Computed values

At the r2SCAN+rVV10 level, the ligand transfer O* + PCl3 → O-PCl2* + Cl*, which hands Cl to a top Y atom (originally bonded to 5 O) on bare bixbyite Y2O3(111) (1.94 nm² cell) shows a Cl-Y separation at the saddle point (bond formed in the reaction) of 2.87 Å, a P-O separation at the saddle point (bond formed in the reaction) of 1.72 Å, an interatomic P-Cl distance in the activated complex (bond cleaved by the reaction) of 2.29 Å and a lower limit of the imaginary vibrational frequency at the transition state of 76 1/cm.